According to HSE06 hybrid DFT, the (110) face of Fe6CoPt2Ni in P4mm, No. 99 (7.7 Å slab) has a work function φ of 4.66 eV. At the r2SCAN meta-GGA level, the (110) face of MoPt2Ag in P4/mmm, No. 123 (3.9 Å slab) shows a work function φ of 4.94 eV.